Calculated properties

crystal & space group & system & theory & result & measured \\
\hline
orthorhombic MgCdSSe & #25 & - & PBEsol & lattice constant a 4.163 Å; b-axis lattice constant 4.170 Å; lattice constant c 5.825 Å; crystal density 4.068 g/cm³; ⟨d_NN⟩ 2.505 Å; min. Se–1NN distance 2.558 Å & - \\
orthorhombic La2Ni2Tl & #55 & - & PBE & lattice constant a 7.728 Å; b-axis lattice constant 15.59 Å; lattice constant c 3.872 Å & - \\
tetragonal Tb5FeSb9 & #85 & - & PBE & lattice constant a 9.698 Å; lattice constant c 8.658 Å & - \\
cubic BaPbTiSnO6 & #216 & - & PBE & lattice constant a 8.149 Å; crystal density 7.452 g/cm³; ⟨d_NN⟩ 2.175 Å; min. O–1NN distance 1.986 Å; longest O bond length in the first coordination shell 2.088 Å & - \\
rhombohedral NaLiTaNbO6 & #146 & (0001) biaxial strain, ε = +1.5% & PBEsol & lattice constant a 5.424 Å; lattice constant c 13.66 Å; crystal density 5.725 g/cm³; ⟨d_NN⟩ 1.980 Å; min. Li–1NN distance 2.183 Å; longest Li bond length in the first coordination shell 2.322 Å & - \\
trigonal Te & P3121 & -1.5% uniaxial strain along [11-20] & PBEsol & lattice constant a 4.310 Å; lattice constant c 5.987 Å; crystal density 6.665 g/cm³; ⟨d_NN⟩ 2.912 Å; min. Te–1NN distance 2.910 Å; longest Te bond length in the first coordination shell 2.916 Å & unstrained Te (A8 (Se type), hexagonal, P3121): a = 4.457, c = 5.927 Å (298 K); unstrained Te (metallic, P3121): density = 6.25 g/cm³ (293 K) \\
SnSi3C2Ge2 & Pmm2 & -1.5% uniaxial strain along [010] & PBEsol & lattice constant a 3.193 Å; b-axis lattice constant 3.725 Å; lattice constant c 10.87 Å; crystal density 4.779 g/cm³; ⟨d_NN⟩ 2.065 Å; min. Ge–1NN distance 2.349 Å & - \\
trigonal ordered Sn0.125Si0.875C & #156 & - & PBE & lattice constant a 3.155 Å; lattice constant c 20.76 Å; crystal density 3.819 g/cm³; ⟨d_NN⟩ 1.906 Å; min. C–1NN distance 1.856 Å; longest C bond length in the first coordination shell 2.054 Å & - \\
monoclinic ordered As2Se0.5S0.5 & #7 & at 2 GPa & r2SCAN+D3(BJ) & lattice constant a 6.311 Å; b-axis lattice constant 10.50 Å; lattice constant c 3.837 Å; crystal density 5.426 g/cm³; ⟨d_NN⟩ 2.354 Å; min. S–1NN distance 2.230 Å & - \\
tetragonal MnFeAs & #129 & - & PBEsol & lattice constant a 3.657 Å; lattice constant c 5.769 Å; crystal density 7.995 g/cm³; ⟨d_NN⟩ 2.365 Å & a = 3.735, c = 6.035 Å (Cu2Sb type) \\
tetragonal Hf2Zr2NbN5 & #139 & at 2.5 GPa & PBE & lattice constant a 3.192 Å; lattice constant c 22.72 Å; crystal density 10.07 g/cm³; ⟨d_NN⟩ 2.239 Å; min. Nb–1NN distance 2.257 Å; longest Nb bond length in the first coordination shell 2.268 Å & - \\
rhombohedral CoNiC4 & #166 & - & PBEsol & lattice constant a 3.318 Å; lattice constant c 14.68 Å; crystal density 5.899 g/cm³; ⟨d_NN⟩ 1.964 Å & - \\
tetragonal NiCu & #129 & - & PBE & lattice constant a 2.525 Å; lattice constant c 7.152 Å; crystal density 8.906 g/cm³; ⟨d_NN⟩ 2.492 Å & - \\
monoclinic PdBrCl & #9 & +1% [100] uniaxial strain & rev-vdW-DF2 & lattice constant a 12.48 Å; b-axis lattice constant 3.847 Å; lattice constant c 6.456 Å; crystal density 4.858 g/cm³; ⟨d_NN⟩ 2.374 Å; min. Pd–1NN distance 2.340 Å & - \\
ZrS2 & - & two-dimensional crystal & PBE & lattice constant a 3.684 Å; ⟨d_NN⟩ 2.574 Å; thickness t measured between outermost atomic centres 2.899 Å; min. Zr–1NN distance 2.574 Å; longest Zr bond length in the first coordination shell 2.574 Å & - \\
tetragonal Fe2CoNi & #123 & -0.5% [001] uniaxial strain & LDA & lattice constant a 2.854 Å; lattice constant c 5.186 Å; crystal density 9.012 g/cm³; ⟨d_NN⟩ 2.398 Å; min. Fe–1NN distance 2.398 Å; longest Fe bond length in the first coordination shell 2.854 Å & - \\
hexagonal MoWS2Te2 & #187 & (0001) biaxial strain, ε = -1.5% & PBE+D3(BJ) & lattice constant a 3.258 Å; lattice constant c 13.05 Å; crystal density 8.292 g/cm³; ⟨d_NN⟩ 2.558 Å; min. Te–1NN distance 2.685 Å; longest Te bond length in the first coordination shell 2.685 Å & - \\
trigonal VNbCN & #156 & - & PBE & lattice constant a 2.948 Å; lattice constant c 5.270 Å; crystal density 7.113 g/cm³; ⟨d_NN⟩ 2.121 Å; min. Nb–1NN distance 2.186 Å; longest Nb bond length in the first coordination shell 2.212 Å & - \\
tetragonal BiRuO3 & #99 & at 20 GPa & rev-vdW-DF2 & lattice constant a 3.903 Å; lattice constant c 3.788 Å; crystal density 10.30 g/cm³; ⟨d_NN⟩ 2.026 Å; min. Ru–1NN distance 1.893 Å; longest Ru bond length in the first coordination shell 1.980 Å & - \\
trigonal CaMg2AsBi & #156 & - & PBEsol & lattice constant a 4.533 Å; lattice constant c 7.338 Å; crystal density 4.737 g/cm³; ⟨d_NN⟩ 2.816 Å & - \\
trigonal Ge5Si & #156 & - & r²SCAN & lattice constant a 3.982 Å; lattice constant c 9.753 Å; crystal density 4.851 g/cm³; ⟨d_NN⟩ 2.427 Å & - \\
hexagonal RhCo2 & #187 & +1% [0001] uniaxial strain & PBE & lattice constant a 2.608 Å; lattice constant c 25.07 Å; crystal density 9.930 g/cm³; ⟨d_NN⟩ 2.529 Å; min. Rh–1NN distance 2.608 Å; longest Rh bond length in the first coordination shell 2.638 Å & - \\
trigonal ordered WS1.5Se0.5 & #156 & (0001) biaxial strain, ε = -1.2% & PBE+D3(BJ) & lattice constant a 3.146 Å; lattice constant c 12.34 Å; crystal density 8.520 g/cm³; ⟨d_NN⟩ 2.423 Å; min. Se–1NN distance 2.521 Å; longest Se bond length in the first coordination shell 2.521 Å & - \\
orthorhombic ordered Ga0.5Al0.5 & #65 & - & PBEsol & lattice constant a 2.784 Å; b-axis lattice constant 4.961 Å; lattice constant c 4.965 Å; crystal density 4.684 g/cm³; ⟨d_NN⟩ 2.784 Å & - \\
cubic ordered Hf0.25Zr0.75C & #221 & - & PBEsol & lattice constant a 4.653 Å; crystal density 8.243 g/cm³; ⟨d_NN⟩ 2.327 Å; min. C–1NN distance 2.327 Å; longest C bond length in the first coordination shell 2.327 Å & - \\
Ba3CaCr4O12 & P1 & - & PBE+U & lattice constant a 5.589 Å; b-axis lattice constant 5.603 Å; lattice constant c 7.872 Å & - \\
WGeSiO6 & P2 & +2% biaxial strain in the (001) plane & PBE & lattice constant a 4.781 Å; b-axis lattice constant 6.582 Å; lattice constant c 5.305 Å; crystal density 4.164 g/cm³; ⟨d_NN⟩ 1.711 Å; min. Si–1NN distance 1.640 Å & - \\
GdTi4Cu8 & I4/mmm & - & PBE+U & lattice constant a 8.787 Å; lattice constant c 5.049 Å & - \\
PtCuOSe & R3m & - & PBEsol & lattice constant a 3.043 Å; lattice constant c 20.92 Å; crystal density 10.50 g/cm³; ⟨d_NN⟩ 2.073 Å; min. Cu–1NN distance 1.985 Å; longest Cu bond length in the first coordination shell 1.985 Å & - \\
orthorhombic Sc6InAlN8 & #47 & -0.75% [100] uniaxial strain & PBE & lattice constant a 3.159 Å; b-axis lattice constant 6.343 Å; lattice constant c 9.060 Å; crystal density 4.789 g/cm³; ⟨d_NN⟩ 2.192 Å; min. Al–1NN distance 2.167 Å & - \\
tetragonal VWN2Se2 & #123 & (001) biaxial strain, ε = +1.5% & PBE+D3(BJ) & lattice constant a 4.090 Å; lattice constant c 5.151 Å; crystal density 8.108 g/cm³; ⟨d_NN⟩ 2.222 Å; min. Se–1NN distance 2.576 Å; longest Se bond length in the first coordination shell 2.892 Å & - \\
trigonal WSnSe4 & #156 & - & rev-vdW-DF2 & lattice constant a 3.629 Å; lattice constant c 12.42 Å; crystal density 7.249 g/cm³; ⟨d_NN⟩ 2.641 Å & - \\